Computed values

HSE06 + spin-orbit coupling run on AlPSe4 in P-42c, No. 112, electrons as charge carriers finished: Seebeck coefficient α for a doping density of 1e+18/cm³ at 900 K = -615 uV/K, Seebeck coefficient α for a doping density of 1e+19/cm³ at 900 K = -417 uV/K, Seebeck coefficient α for a doping density of 1e+20/cm³ at 900 K = -226 uV/K, Seebeck coefficient α for a doping density of 1e+21/cm³ at 900 K = -73 uV/K
r2SCAN + spin-orbit coupling run on LaTe3 in Cmcm, electrons (remark: The undoped crystal's own electrons and holes change the coefficient by 10 μV/K or more up to 10²¹ per cm³ at 300 K, up to 10²¹ at 600 K and up to 10²¹ at 900 K, and the second set's often at heavier doping and lower temperature too. Those values hang on the overlap, and on giving electrons and holes the same relaxation time. r2SCAN can close a real gap. HSE06 gives these bands no gap) finished: Seebeck coefficient α for a doping density of 1e+18/cm³ at 900 K = -6 uV/K, Seebeck coefficient α for a doping density of 1e+19/cm³ at 900 K = -6 uV/K, Seebeck coefficient α for a doping density of 1e+20/cm³ at 900 K = -5 uV/K
HSE06 + spin-orbit coupling run on Mg4CdSe5 in P3m1, holes finished: Seebeck coefficient α for a doping density of 1e+18/cm³ at 900 K = 570 uV/K, Seebeck coefficient α for a doping density of 1e+19/cm³ at 900 K = 374 uV/K, Seebeck coefficient α for a doping density of 1e+20/cm³ at 900 K = 202 uV/K, Seebeck coefficient α for a doping density of 1e+21/cm³ at 900 K = 77 uV/K
HSE06 + spin-orbit coupling run on ABW-type CsAlSiO4, free holes finished: Seebeck coefficient α for a doping density of 1e+18/cm³ at 900 K = 835 uV/K, Seebeck coefficient α for a doping density of 1e+19/cm³ at 900 K = 636 uV/K, Seebeck coefficient α for a doping density of 1e+20/cm³ at 900 K = 438 uV/K, Seebeck coefficient α for a doping density of 1e+21/cm³ at 900 K = 240 uV/K
HSE06 + spin-orbit coupling run on SrCu2O2 in I41/amd, No. 141, electrons as charge carriers finished: Seebeck coefficient α for a doping density of 1e+18/cm³ at 900 K = -595 uV/K, Seebeck coefficient α for a doping density of 1e+19/cm³ at 900 K = -400 uV/K, Seebeck coefficient α for a doping density of 1e+20/cm³ at 900 K = -231 uV/K, Seebeck coefficient α for a doping density of 1e+21/cm³ at 900 K = -119 uV/K
r2SCAN + spin-orbit coupling run on β′-Mg9Si5, free holes (remark: The undoped crystal's own electrons and holes change the coefficient by 10 μV/K or more up to 10¹⁹ per cm³ at 300 K, up to 10¹⁹ at 600 K and up to 10²⁰ at 900 K, and the second set's often at heavier doping and lower temperature too. Those values, of which some even have their sign reversed, hang on the gap, and on giving electrons and holes the same relaxation time. r2SCAN usually makes a gap too narrow. HSE06 gives these bands a gap of 0.17 eV) finished: Seebeck coefficient α for a doping density of 1e+19/cm³ at 900 K = 0 uV/K
HSE06 + spin-orbit coupling run on NaScSi2O6 pyroxene, electrons as charge carriers (remark: The electrons are so heavy that they may hop rather than move in bands, which the calculation assumes) finished: Seebeck coefficient α for a doping density of 1e+18/cm³ at 900 K = -840 uV/K, Seebeck coefficient α for a doping density of 1e+19/cm³ at 900 K = -642 uV/K, Seebeck coefficient α for a doping density of 1e+20/cm³ at 900 K = -443 uV/K, Seebeck coefficient α for a doping density of 1e+21/cm³ at 900 K = -243 uV/K
HSE06 + spin-orbit coupling run on BaInGeF in P4/nmm, electrons finished: Seebeck coefficient α for a doping density of 1e+21/cm³ at 900 K = -2 uV/K
HSE06 + spin-orbit coupling run on SC16 gallium arsenide, free holes finished: Seebeck coefficient α for a doping density of 1e+18/cm³ at 900 K = -61 uV/K, Seebeck coefficient α for a doping density of 1e+19/cm³ at 900 K = 28 uV/K, Seebeck coefficient α for a doping density of 1e+20/cm³ at 900 K = 190 uV/K, Seebeck coefficient α for a doping density of 1e+21/cm³ at 900 K = 83 uV/K
HSE06 + spin-orbit coupling run on rhombohedral Sb2Se3 in R-3m, electrons finished: Seebeck coefficient α for a doping density of 1e+18/cm³ at 900 K = -32 uV/K
r2SCAN + spin-orbit coupling run on silver aluminate in P63/mmc, No. 194, electrons as charge carriers finished: Seebeck coefficient α for a doping density of 1e+21/cm³ at 900 K = -75 uV/K
HSE06 + spin-orbit coupling run on Cu2CdO4 in I41/amd, No. 141, free holes finished: Seebeck coefficient α for a doping density of 1e+18/cm³ at 900 K = 901 uV/K, Seebeck coefficient α for a doping density of 1e+19/cm³ at 900 K = 703 uV/K, Seebeck coefficient α for a doping density of 1e+20/cm³ at 900 K = 505 uV/K, Seebeck coefficient α for a doping density of 1e+21/cm³ at 900 K = 307 uV/K
HSE06 + spin-orbit coupling run on Rb2ThF6 in P-62m, No. 189, free holes (remark: The holes are so heavy that they may hop rather than move in bands, which the calculation assumes) finished: Seebeck coefficient α for a doping density of 1e+18/cm³ at 900 K = 884 uV/K, Seebeck coefficient α for a doping density of 1e+19/cm³ at 900 K = 686 uV/K, Seebeck coefficient α for a doping density of 1e+20/cm³ at 900 K = 487 uV/K, Seebeck coefficient α for a doping density of 1e+21/cm³ at 900 K = 291 uV/K
r2SCAN + spin-orbit coupling run on TaPtTe5 in Cmcm, No. 63, electrons as charge carriers (remark: The undoped crystal's own electrons and holes change the coefficient by 10 μV/K or more up to 10²⁰ per cm³ at 300 K, up to 10²⁰ at 600 K and up to 10²¹ at 900 K, and the second set's often at heavier doping and lower temperature too. Those values, of which some even have their sign reversed, hang on the overlap, and on giving electrons and holes the same relaxation time. r2SCAN can close a real gap) finished: Seebeck coefficient α for a doping density of 1e+18/cm³ at 900 K = 7 uV/K, Seebeck coefficient α for a doping density of 1e+19/cm³ at 900 K = 7 uV/K, Seebeck coefficient α for a doping density of 1e+20/cm³ at 900 K = 8 uV/K, Seebeck coefficient α for a doping density of 1e+21/cm³ at 900 K = 10 uV/K
HSE06 + spin-orbit coupling run on MgOs3B4 in Cmcm, electrons finished: Seebeck coefficient α for a doping density of 1e+18/cm³ at 900 K = -2 uV/K, Seebeck coefficient α for a doping density of 1e+19/cm³ at 900 K = -2 uV/K, Seebeck coefficient α for a doping density of 1e+20/cm³ at 900 K = -2 uV/K
HSE06 hybrid DFT run on PrZn3P3 in P63/mmc, electrons finished: Seebeck coefficient α for a doping density of 1e+19/cm³ at 900 K = -277 uV/K, Seebeck coefficient α for a doping density of 1e+20/cm³ at 900 K = -272 uV/K, Seebeck coefficient α for a doping density of 1e+21/cm³ at 900 K = -103 uV/K
r2SCAN + spin-orbit coupling run on LaAuGe in P63mc, holes (remark: The undoped crystal's own electrons and holes change the coefficient by 10 μV/K or more up to 10²⁰ per cm³ at 300 K, up to 10²⁰ at 600 K and up to 10²¹ at 900 K, and the second set's often at heavier doping and lower temperature too. Those values, of which some even have their sign reversed, hang on the overlap, and on giving electrons and holes the same relaxation time. r2SCAN can close a real gap) finished: Seebeck coefficient α for a doping density of 1e+19/cm³ at 900 K = -6 uV/K, Seebeck coefficient α for a doping density of 1e+20/cm³ at 900 K = -3 uV/K
HSE06 + spin-orbit coupling run on octalithium plumbate in R-3, No. 148, free holes finished: Seebeck coefficient α for a doping density of 1e+18/cm³ at 900 K = 883 uV/K, Seebeck coefficient α for a doping density of 1e+19/cm³ at 900 K = 685 uV/K, Seebeck coefficient α for a doping density of 1e+20/cm³ at 900 K = 487 uV/K, Seebeck coefficient α for a doping density of 1e+21/cm³ at 900 K = 288 uV/K
r2SCAN + spin-orbit coupling run on ordered GeTe0.8Se0.2 in C2/m, No. 12, electrons as charge carriers (remark: The undoped crystal's own electrons and holes change the coefficient by 10 μV/K or more up to 10¹⁸ per cm³ at 300 K, up to 10¹⁹ at 600 K and up to 10²⁰ at 900 K, and the second set's often at heavier doping and lower temperature too. Those values, of which some even have their sign reversed, hang on the gap, and on giving electrons and holes the same relaxation time. r2SCAN usually makes a gap too narrow. HSE06 gives these bands a gap of 0.27 eV) finished: Seebeck coefficient α for a doping density of 1e+18/cm³ at 900 K = 37 uV/K, Seebeck coefficient α for a doping density of 1e+19/cm³ at 900 K = 2 uV/K
HSE06 + spin-orbit coupling run on Ge2Sb2Se5 in P-3m1, electrons finished: Seebeck coefficient α for a doping density of 1e+21/cm³ at 900 K = -105 uV/K
r2SCAN + spin-orbit coupling run on BaBi2O5 in Cmcm, No. 63, free holes (remark: The undoped crystal's own electrons and holes change the coefficient by 10 μV/K or more up to 10²⁰ per cm³ at 300 K, up to 10²¹ at 600 K and up to 10²¹ at 900 K, and the second set's often at heavier doping and lower temperature too. Those values, of which some even have their sign reversed, hang on the overlap, and on giving electrons and holes the same relaxation time. r2SCAN can close a real gap. HSE06 gives these bands no gap) finished: Seebeck coefficient α for a doping density of 1e+18/cm³ at 900 K = -8 uV/K, Seebeck coefficient α for a doping density of 1e+19/cm³ at 900 K = -6 uV/K
r2SCAN + spin-orbit coupling run on CuTaS3 in Pnma, No. 62, free holes (remark: The undoped crystal's own electrons and holes change the coefficient by 10 μV/K or more up to 10¹⁹ per cm³ at 600 K and up to 10²⁰ at 900 K, and the second set's often at heavier doping and lower temperature too. Those values, of which some even have their sign reversed, hang on the gap, and on giving electrons and holes the same relaxation time. r2SCAN usually makes a gap too narrow) finished: Seebeck coefficient α for a doping density of 1e+18/cm³ at 900 K = -11 uV/K
HSE06 + spin-orbit coupling run on SrZnOSe in P63mc, No. 186, free holes finished: Seebeck coefficient α for a doping density of 1e+18/cm³ at 900 K = 648 uV/K, Seebeck coefficient α for a doping density of 1e+19/cm³ at 900 K = 450 uV/K, Seebeck coefficient α for a doping density of 1e+20/cm³ at 900 K = 264 uV/K, Seebeck coefficient α for a doping density of 1e+21/cm³ at 900 K = 119 uV/K
HSE06 + spin-orbit coupling run on C8H7CuO2S in Pc, No. 7, electrons as charge carriers finished: Seebeck coefficient α for a doping density of 1e+18/cm³ at 900 K = -688 uV/K, Seebeck coefficient α for a doping density of 1e+19/cm³ at 900 K = -490 uV/K, Seebeck coefficient α for a doping density of 1e+20/cm³ at 900 K = -296 uV/K, Seebeck coefficient α for a doping density of 1e+21/cm³ at 900 K = -128 uV/K